Calculated properties

## C (Fd-3m), W on C's site, charge -1, 1 unpaired electron, no free-carrier scattering, 1e20 defects/cm³
PBEsol (partly with r2SCAN force constants) + T-matrix and Boltzmann transport results
remark: the same calculation in r2SCAN missed its lab check on dopants that give free carriers; leaves out scattering by the defect's spin or reorientation; rough, as its electronic state depends on the k-points; rough, as its distortion may be an artifact of one k-point; the force constants are rough; sensitive to a small gap between the defect's levels
lattice thermal conductivity κ<sub>L</sub> at 300 K in the mass-only approximation for defect scattering: 495 W m⁻¹ K⁻¹
phonon thermal conductivity at 300 K with defect-induced force-constant changes but no mass difference: 497 W m⁻¹ K⁻¹

## α-quartz O<sub>2</sub>Si, S-on-O substitution adjacent to F in an interstitial position, charge 0, spin 1/2, about C1 symmetry, nucleus: O with 2 Si at 1.61 Å, 3.26 Å from the atom with the most spin
DFT-HSE06 results
smallest-magnitude principal value of the ¹⁷O hyperfine tensor: -2.29 MHz
intermediate-magnitude principal value of the ¹⁷O hyperfine tensor: -2.31 MHz
¹⁷O HFC principal value A<sub>ii</sub> (greatest in magnitude): -5.53 MHz
core correction A<sub>1c</sub> to the ¹⁷O Fermi-contact hyperfine coupling: 0.63 MHz

## substitutional V on the Ni site in amorphous Ni<sub>55</sub>W<sub>45</sub>, mean over sites
RPBE on r2SCAN geometries results
remark: not checked against measurements; a learned potential made the glass
substitution energy with bulk V and bulk Ni as reference states: -0.01 eV

## HfZrO4 (Pc), Al on Hf's site next to F on O's site, polar orthorhombic phase, Hf and Zr in alternate (001) planes, charge -2, on the O site with 2 Hf at 2.04 to 2.13 Å and 1 Zr at 2.17 Å, atom: F with 1 Al at 1.92 Å, 1 Hf at 2.37 Å and 1 Zr at 2.63 Å, part of the defect
DFT-r2SCAN results
ground-state Bader charge of F: -0.87 e

## CuCl(110), ligand transfer Cl* + Htfac → tfac* + HCl (tfac = trifluoroacetylacetonate), which hands tfac to a top Cu atom (originally bonded to 3 Cl), 1.60 nm² cell
r2SCAN+rVV10 results
remark: not checked against measurements; the whole slab distorted, so it may not be the real surface
adsorption energy E<sub>ads</sub> prior to reaction, with negative values for exothermic adsorption: -0.84 eV
ΔE<sub>r</sub> from isolated reactants to desorbed products: 0.65 eV
reaction energy from the separated reactants to the adsorbed products, before desorption: 1.25 eV
energy of reaction from isolated reactants to desorbed products, with the surface in its most stable structure found: 0.53 eV

## the aqueous cleavage of the Ge-O bond of Ge(OH)F2-OSiH3 (a cluster model of SiGe's oxide) by H3PO4, 3 further explicit waters, etchant at 1 mol/L, associative path
LC-ωPBE-D3(BJ)/SMD//B3LYP-D4 results
remark: this method missed its lab check
Gibbs energy change ΔG for forming the prereaction complex from the separated reactants at 25 °C: 12.7 kJ/mol
ΔG‡(TS1) vs. separated reactants (Ge–O formation + H transfer, 25 °C): 16.2 kJ/mol
free energy of intermediate 1 (adduct) at 25 °C with respect to the separated reactants: -4.3 kJ/mol
ΔG of TS2 vs. separated reactants (Ge–O formation, 25 °C): 6.2 kJ/mol
Gibbs free energy change from the separated reactants to the second intermediate, an adduct, at 25 °C: -13.9 kJ/mol
Gibbs free energy of the third intermediate (adduct) relative to the separated reactants at 25 °C: -6.0 kJ/mol

## (110) surface of tungsten, initially bare, with 4.7 hydrogen atoms added per square nanometer, recoil ejection of W from the surface, kick along the outward normal to the W atom, which has 10 W-W and 2 W-H bonds to the surface and lies 1.11 Å below the highest atom, 0.85 nm² cell at 0 K, one trajectory after a recoil of 11.54 eV
r2SCAN molecular dynamics results
force on tungsten directed back towards the surface at 161.42 fs: 1.28 eV/Å
force on tungsten directed back towards the surface at 210.32 fs: 0.64 eV/Å
force on tungsten directed back towards the surface at 271.33 fs: 0.27 eV/Å

## near-interface N vacancy in Si<sub>3</sub>N<sub>4</sub>/GaN(1-100), 1.6 Å into the GaN from interface 2, at a site bonded to 4 Ga
DFT-r2SCAN results
remark: one site in one model; the same calculation in HSE06 missed its lab check
defect effective U parameter centered on charge state 0: 0.12 eV
defect effective U parameter centered on charge state -1: 1.09 eV

## clean β-Si<sub>3</sub>N<sub>4</sub>(0001) slab, reacted AlEt3 (split into Al (on N) and 3 × C2H5 (on Si)), coverage 0.67 per nm²
r2SCAN on r2SCAN+rVV10 geometries results
remark: the surface is metastable, as it has a lower form; other products may be lower
E<sub>vac</sub>(with adsorbate) − E<sub>vac</sub>(without adsorbate): -0.60 eV

## As<sub>6</sub>Cd<sub>2</sub>La<sub>3</sub> (C2/m), r2SCAN structure, axes b < c < a
PBEsol + Boltzmann transport with a constant mean free path results
remark: not checked against measurements
[ρ(B) − ρ(0)]/ρ(0) (orbital, B ⊥ J, mean of three axes, Bλ = 100 T nm): 4.2 %
[ρ(B) − ρ(0)]/ρ(0) (orbital, B ⊥ J, mean of three axes, Bλ = 1000 T nm): 120 %
orbital LMR at B × MFP = 100 T nm (mean of three axes): 3.7 %
orbital LMR at B × MFP = 1000 T nm (mean of three axes): 84 %

## zinc-blende GaP, Cu-on-Ga substitution, charge 0, spin 1, about C3v symmetry, nucleus: Ga with 4 P at 2.34 to 2.37 Å, 3.9 Å from the atom with the most spin, mean of 3 alike
DD-PBE0 on HSE06 geometries results
remark: sensitive to the k-mesh; rough, as it's sensitive to the k-mesh; the isotropic part lacks core polarization
A<sub>iso</sub>(⁶⁹Ga): -15.9 MHz
⁶⁹Ga anisotropic hyperfine parameter b (A∥ = a + 2b): -0.42 MHz

## Ga<sub>2</sub>O<sub>3</sub> (R-3c), corundum-type structure, in shear on (0001) along [1-100], other stresses relaxed
DFT-r2SCAN results
length of the most stretched Ga–O bond at 0% shear strain: 2.076 Å
length of the most stretched Ga–O bond at 1.4% shear strain: 2.094 Å
length of the most stretched Ga–O bond at 3.5% shear strain: 2.123 Å
length of the most stretched Ga–O bond at 7% shear strain: 2.179 Å
length of the most stretched Ga–O bond at 10.5% shear strain: 2.247 Å
length of the most stretched Ga–O bond at 14% shear strain: 2.333 Å

## a-InGaZnO<sub>4</sub> cooled at a rate of 3 × 10¹² K/s, In atom (neighbours O at 2.07, 2.11, 2.13, 2.20, 2.39 and 2.40 Å; nearest metal Zn at 2.84 Å; 5.5 Å from the defect) at an O vacancy with one H 2.8 Å away (charge 0; as H on metal; the missing O was bonded to 1 Ga and 3 Zn; the metals nearest to the vacant site are Zn at 1.9 Å, In at 2.2 Å, Zn at 2.6 Å, Zn at 2.7 Å and Zn at 3.1 Å)
HSE06 on r2SCAN geometries results
remark: a learned potential made the glass; it may ionize in a larger cell; this form is never the stable one in HSE06
s contribution to the local spin moment in the PAW sphere: 0.003 electrons
l = 1 projected spin population in the atom's PAW augmentation sphere: 0.001 electrons
spin-up minus spin-down d occupation in the atom's PAW sphere: 0.000 electrons

## an O vacancy near the interface of amorphous Al2O3 on bixbyite In2O3(001), 1.1 Å into the amorphous Al2O3 from interface 2, at a site bonded to 3 Al + 1 In, Fermi level at the VBM of bixbyite In2O3, against O2 molecules
DFT-HSE06 results
remark: one site in one model; a nearby site is lower; a lower state of another sort isn't counted; not converged with the cell's size; a lower structure may be missing; not checked against measurements
E^f (q = +2): -2.33 eV

## gas-phase formation of Pt(CH<sub>3</sub>CH<sub>2</sub>O)F<sub>5</sub> and HF from PtF<sub>6</sub> and CH<sub>3</sub>CH<sub>2</sub>OH by protonolysis
PBE0-D3(BJ)//ωB97X-D3(BJ) results
remark: the same calculation in ωB97M-V missed its lab check on transition metals' reaction enthalpies; strong spin-orbit coupling is left out
ΔH<sub>rxn</sub> at 298 K: -154.6 kJ/mol

## wurtzite AlN (P63mc), Y on Al's site next to a vacancy of Al, charge 0, spin 3/2, about Cs symmetry, nucleus: Al with 4 N at 1.87 to 1.89 Å, 1.89 Å from the atom with the most spin, mean of 2 alike
DD-PBE0 on HSE06 geometries results
remark: the isotropic part lacks core polarization
a<sub>iso</sub>(²⁷Al): -8.23 MHz
²⁷Al dipolar hyperfine coupling b (A<sub>∥</sub> = a<sub>iso</sub> + 2b): 0.41 MHz

## gaseous W(CO)5(py), name: pentacarbonyl(pyridine)tungsten
ωB97X-D3(BJ) results
Hirshfeld charge q(W): 0.02 e
lowest CO ligand charge (Hirshfeld): -0.12 e
maximum Hirshfeld partial charge among the CO ligands: -0.04 e
Hirshfeld fragment charge, pyridine: 0.26 e

## N(CH<sub>3</sub>)<sub>3</sub>(a) → CH<sub>3</sub>N(CH<sub>2</sub>)CH<sub>3</sub>(a) + H(a) on the Al-terminated (100) face of NiAl
rev-vdW-DF2 results
remark: this method missed its lab check
activation energy from the adsorbed reactant: 1.11 eV
apparent activation barrier, referenced to the gas-phase reactant: -0.08 eV

## gas-phase reaction between SiH(CH<sub>3</sub>)<sub>3</sub> and atomic F yielding Si(CH<sub>3</sub>)<sub>3</sub> and HF by abstraction
r2SCAN-D4 on a saddle from the learned potential OrbMol-v2 results
remark: not checked against measurements; DFT didn't confirm this saddle
relative electronic energy of the doublet TS (separated reactants = 0): -14.8 kJ/mol

## O vacancy that has trapped two H in amorphous In–Ga oxide of composition In:Ga = 1:1
HSE06 (relaxed in HSE06) results
remark: a learned potential made the glass; not checked against measurements
std. dev. of the lowest single-hop energy barrier over sites, H migration among metal sites, charge state 0: 0.50 eV
σ over sites of the lowest single-hop ΔE‡ for 2 M–H → M–H + OH at q = 0: 0.10 eV

## Ru (P6<sub>3</sub>/mmc), ordered alloy with Nb substituting for 1 of 16 Ru atoms, neutral Ru15Nb cell of symmetry P-6m2, in tension along [0001], other stresses relaxed
DFT-PBEsol results
remark: not checked against measurements; earlier instabilities weren't tested; the pure host has one before its peak
ideal tensile strength (first maximum of the true stress): 41.4 GPa
nominal tensile strain at the stress maximum: 11.2 %
change in ideal tensile strength relative to the pure host: -13.0 %

## indium zinc oxide (amorphous, 1 In per 5 Zn), O atom (bonded to 2 In and 2 Zn; 2.89 Å from the defect) at an O vacancy holding two H (charge +2; as one H on metal and a hydroxyl; the missing O was bonded to 2 In and 2 Zn; nearest metals Zn at 1.8 Å, In at 2.4 Å, In at 2.4 Å, Zn at 2.8 Å and Zn at 3.6 Å)
DFT-r2SCAN results
remark: such values missed their lab check; a learned potential made the glass
¹⁷O quadrupolar coupling constant C_Q: 2.34 MHz
quadrupole asymmetry parameter η: 0.40

## BHF<sub>2</sub>(ads) → BHF(ads) + F(ads) on the Ir(100) surface
rev-vdW-DF2 results
remark: this method missed its lab check; the path may rise further; only an estimate, as no saddle converged; a reactant or product has no intact minimum; further bonds break past the saddle
apparent activation barrier, referenced to the gas-phase reactant: -0.17 eV

## bare Co(0001) surface, ordered monolayer of the phosphonic acid C7H9O3P (R-PO(OH)2 → RPO3H* + ½ H2, R = benzyl), 3.17 molecules per nm², 1 per cell
BEEF-vdW on rev-vdW-DF2 geometries results
remark: not checked against measurements; uncertain by about 0.2 μB
Δμ<sub>spin</sub> of the ferromagnetic slab (coated − uncoated): 0.0 μB per molecule

## (001)Si/HfO<sub>2</sub> structure, Si atom (bonded to 4 Si at 2.34 to 2.62 Å; 0.6 Å from the defect's centre; 4.2 Å into the Si from the interface) at a Si vacancy (charge 0; 4.6 Å into the Si from the interface) in a stack
PBEsol ΔSCF on HSE06 geometries results
remark: atoms' shifts narrowly missed their lab check; one small model of the interface; atoms move off their sites; the defect has rebonded away from its first site; the frozen core made Si's shifts 12% too large in test molecules
defect-induced shift in the Si 2p binding energy of the same atom: 0.49 eV
initial-state component of the Si 2p CLS vs. the same atom in the defect-free cell: 0.75 eV
final-state contribution to the Si 2p core-level shift relative to the same atom without the defect: -0.26 eV

## wurtzite GaN (P6<sub>3</sub>mc), Be-on-Ga substitution adjacent to a vacancy on the Ga sublattice, net spin 3 μB at charge -1 and 2 μB at charge -2, in a metastable form at charge -2
DFT-HSE06 results
remark: the spin is unsure; such barriers missed their lab check, and real ones can be far lower
non-radiative hole-capture barrier by Marcus theory, starting from charge state -2: 0.76 eV

## Ga in place of one Si atom 2.6 Å below the Si/Ti-terminated Ti5Si3(0001) surface
RPBE on rescaled rev-vdW-DF2 geometries results
remark: the same calculation in rev-vdW-DF2 missed its lab check on pure metals
ΔE<sub>sub</sub> (Ga from GaH<sub>3</sub>(g) − 3/2 H<sub>2</sub>(g), Si to Si(s)): -0.31 eV
E<sub>seg</sub> (vs. equivalent site 5.1 Å deep, negative when this site is preferred): -0.03 eV

## gas-phase oxidative addition IrCp + NH3 → IrH(NH2)Cp
ωB97X-D3(BJ) results
molar activation entropy from infinitely separated reactants along the singlet reaction path at 1 bar and 298 K: -166.8 J/(mol K)
zero-point energy correction to the activation enthalpy from separated reactants (singlet pathway): 0.2 kJ/mol

## bare Rh(111), band of the skeletal bend at CH bonded to two C and Rh (mixed with the antisymmetric Rh-C stretch of CH bonded to two C and Rh; Rh-C stretch of CH bonded to two C and Rh; the 3rd highest in wavenumber of 3 such; one mode per cell) at the reacting site after the step RuCp2 → Ru(C5H5)* + C5H5*, 1.0 nm² cell
r2SCAN+rVV10 results
remark: the product may have lower forms
relative contribution of the named vibration to the band: 35 %

## bare monoclinic HfO<sub>2</sub>(-111), reaction CCTBA → CO* + C11H10Co2O5* (dissociative adsorption), 1.31 nm² cell
RPBE//r2SCAN+rVV10 results
remark: r2SCAN+rVV10 missed its lab check on barriers; a higher saddle may lie on the way; a lower path may exist
transition-state energy relative to the separated reactants: 3.97 eV
barrier for the reverse reaction: 1.28 eV

## c-Si, Bi at a substitutional site adjacent to Zn at a substitutional site, charge 0, spin 1/2, about Cs symmetry, nucleus: Bi with 3 Si at 2.61 to 2.63 Å and 1 Zn at 2.66 Å, part of the defect, 3.82 Å from the atom with the most spin
PBEsol on HSE06 geometries results
remark: probably depends on the cell's size; rough, as it's sensitive to the k-mesh; the isotropic part lacks core polarization
²⁰⁹Bi isotropic hyperfine coupling constant A<sub>iso</sub>: -51.9 MHz
b for ²⁰⁹Bi (A∥ = a + 2b): 12.3 MHz

## Si<sub>0.75</sub>Ge<sub>0.25</sub>(001) channel strained to Si with HfO<sub>2</sub>/SiO<sub>2</sub> as gate dielectric, Ge atom (bonded to 2 Si at 2.33 to 2.35 Å, 1 Ge at 2.42 Å and 1 Sb at 2.60 Å; bonded to the added Sb; 1.9 Å into the Si0.75Ge0.25 from the Si0.75Ge0.25/SiO2 interface at the channel's lower face) at a Si dangling bond (backed by two Ge and one Si) with Sb in place of the Si (charge 0; 0.2 Å into the Si0.75Ge0.25 from the Si0.75Ge0.25/SiO2 interface at the channel's lower face) in a stack
PBEsol ΔSCF on HSE06 geometries results
remark: atoms' shifts narrowly missed their lab check; one small model of the interface; the alloy is an ordered stand-in
defect-induced shift in the Ge 2p binding energy of the same atom: 0.06 eV
initial-state component of the Ge 2p CLS vs. the same atom in the defect-free cell: 0.09 eV
final-state contribution to the Ge 2p core-level shift relative to the same atom without the defect: -0.03 eV